[DD-r2SCAN] BN (F-43m), Cr on B's site, net spin 2 μB at charge +1 and 3 μB at charge 0 (remark: such barriers missed their lab check, and real ones can be far lower): classical hole capture barrier at charge 0 from the configuration coordinate diagram = 2.44 eV, Marcus-theory energy barrier to hole capture, initial charge 0 = 2.00 eV
[PBE0-D3(BJ) on r2SCAN+rVV10 geometries] SiO2 (amorphous, Si:OH = 6:1, model formula Si36O75H6), reaction Si-O + H2S → Si-SH + H-O of one molecule with one Si-O bond, at one 1.61 Å bond picked as typical, with the attacked Si bonded to 4 O, and the leaving O to 2 Si at an angle of 150° to the bond (remark: barely checked against measurements; the glass is a bond-switching model; probably about 0.2 eV too low, to judge by coupled cluster on molecules): ΔE‡ (relative to the separated gas molecule and glass) = 2.13 eV, reaction barrier measured from the molecule's most stable state beside the bond = 2.61 eV
[BEEF-vdW on rev-vdW-DF2 geometries] clean Ni(111), ordered monolayer of the alkyne C20H38 (R-C≡CH → RCC* + ½ H2, R = octadecyl), 3.85 molecules per nm², 1 per cell (remark: not checked against measurements): energy of reaction per attached molecule starting from the unfunctionalised substrate and the gas (negative if downhill) = -2.52 eV, work function Φ of the uncoated substrate = 5.28 eV
[HSE06] α-quartz O2Si, Ge–K complex (Ge(Si)–K(i)), charge 0, spin 1/2, about C1 symmetry, nucleus: Si with 4 O at 1.60 to 1.65 Å, 3.3 Å from the atom with the most spin (remark: this charge is never the stable one; the isotropic part lacks core polarization): ²⁹Si principal hyperfine coupling constant (smallest in magnitude) = -4.12 MHz, middle principal silicon-29 HFC value by magnitude = -4.76 MHz, ²⁹Si principal hyperfine coupling constant of largest magnitude = -6.47 MHz
[LAK on r2SCAN geometries] amorphous oxide of In and Ga in the atomic ratio 1:1, In atom (neighbours O at 2.04, 2.14, 2.17 and 2.51 Å; H at 1.73 Å; nearest metal Ga at 3.22 Å; 1.73 Å from the defect) at an O vacancy holding two H (charge 0; as two H on metals; the missing O was bonded to 2 In and 1 Ga; nearest metals Ga at 1.7 Å, In at 2.2 Å, In at 2.2 Å, In at 3.6 Å and Ga at 3.7 Å) (remark: such values missed their lab check, which had only other elements; a learned potential made the glass): C_Q (e²qQ/h) of ¹¹⁵In = -436 MHz, EFG tensor asymmetry = 0.23
[r2SCAN ΔSCF] amorphous oxide of In and Zn in the atomic ratio 1:5, In atom (neighbours O at 2.02, 2.08, 2.20, 2.24, 2.26 and 2.49 Å; nearest metal Zn at 2.85 Å; 2.74 Å from the defect) at interstitial H (charge +1; as a hydroxyl; nearest metals Zn at 2.4 Å, Zn at 2.4 Å, Zn at 2.6 Å, Zn at 2.6 Å and In at 2.7 Å) (remark: not checked against measurements; a learned potential made the glass; without the cell's charged background, about 0.2 eV higher per unit of positive charge): In 3d core-level binding energy shift relative to the In average in the defect-free film = -0.17 eV
[r2SCAN] 4H-SiC (P63mc), Be on Si's site next to vanadium (V, which isn't a vacancy) on Si's site, in its lowest form at each charge (remark: not checked against measurements): lowest principal value of the defect elastic dipole, q = -1, Fermi energy at the valence-band maximum (expansion positive) = -0.9 eV, intermediate principal value of the force dipole tensor (elastic dipole, positive for dilation of the crystal) in the -1 charge state, E_F at the valence band top = 1.5 eV, most positive principal value of the elastic dipole tensor for charge state -1, Fermi level pinned at the VBM (positive for an expansive defect) = 3.6 eV
[LAK on r2SCAN geometries] amorphous oxide of In and Ga in the atomic ratio 1:5, In atom (bonded to 5 O; 3.48 Å from the defect) at an O vacancy (charge +2; the missing O was bonded to 3 Ga; nearest metals Ga at 2.2 Å, Ga at 2.6 Å, Ga at 2.9 Å, Ga at 3.1 Å and Ga at 3.1 Å) (remark: such values missed their lab check, which had only other elements; a learned potential made the glass): C_Q (e²qQ/h) of ¹¹⁵In = 105 MHz
[r2SCAN with HSE06 band edges] luzonite Ga3AlAs4 (P-43m), interstitial P, an ordered alloy, in the growth that favours it most, with chemical potentials relative to the elements of -0.24 eV for P (remark: a lower state may be missing; not checked against measurements): defect formation energy ΔH_D,q (q = +2, E_F = E_V) = 3.41 eV, defect formation energy ΔH_D,q (q = +1, E_F = E_V) = 2.78 eV, defect formation energy ΔH_D,q (q = -1, E_F = E_V) = 4.49 eV
[transition-state theory on r2SCAN+rVV10] amorphous SiOCN (hydrogen content 11 at.%, cell composition Si40O40N18C10H14), reaction Si-C + CH3OH → Si-OCH3 + H-C of one molecule with one Si-C bond, at one 1.84 Å bond picked as typical, with the attacked Si bonded to 1 O and 3 C, and the leaving C to 2 H and 2 Si at angles of 105°, 109° and 114° to the bond (remark: not checked against measurements; the glass is a bond-switching model; may be several orders of magnitude too high; no tunnelling or back reaction): log₁₀ k (k in s⁻¹, from the reactant complex, 25 °C) = -45.9, base-10 logarithm of the per-bond reaction rate in s⁻¹ under equilibrium with the gas phase (p = 1 bar, T = 25 °C) = -45.9
[r2SCAN] amorphous In-Ga-Zn oxide (In:Ga:Zn = 2:1:1), O atom (bonded to 1 In and 2 Ga; 2.80 Å from the defect) at an O vacancy holding one H (charge -1; as H on metal; the missing O was bonded to 1 In and 2 Ga; nearest metals Ga at 1.9 Å, Ga at 2.0 Å, In at 2.3 Å, In at 3.0 Å and Zn at 3.5 Å) (remark: not checked against measurements; a learned potential made the glass; it may ionize in a larger cell; metals trap two of the electrons, and in HSE06 such forms are almost never as stable as charge +1; without the cell's charged background, about 0.2 eV higher per unit of positive charge; with the core hole its sign may differ): initial-state O 1s core-level shift (CLS) from the mean O binding energy in the defect-free film = 0.00 eV, initial-state O 1s core-level shift (CLS) from the same atom's binding energy in the pristine structure = 0.03 eV
[r2SCAN] substitutional boron on an tungsten site in a-WN, mean over sites (remark: not checked against measurements; a learned potential made the glass; some hops differ from the host atom's; only 2 sites gave a value; sites were chosen for an easy hop of the host's atom): defect-pair binding energy with a neighbouring V_W (positive: attractive, negative: repulsive) = 0.31 eV